We ran r²SCAN+rVV10 on tetragonal SrTiO<sub>3</sub>(001) in a reconstructed, hydroxylated SrO-terminated form with OH shared between two Sr and lattice OH, after adsorption of 5.0 HCl nm⁻² (1.21 nm² cell) (remark: a rebuilt layer, which a real surface needn't reach; from a provisional projection) and found that its mean ICOHP for H-O pairs where the added H binds to 1 O is -9.31 eV and its ⟨ICOBI⟩(H–O), added H, CN_O = 1 is 0.77.
We ran r²SCAN+rVV10 on initially bare monoclinic WO3(001), after adsorbing 3.7 HCl per nm² (1.08 nm² cell) (remark: from a provisional projection) and found that its mean ICOHP for H-O pairs where the added H binds to 1 O is -8.59 eV and its ⟨ICOBI⟩(H–O), added H, CN_O = 1 is 0.66.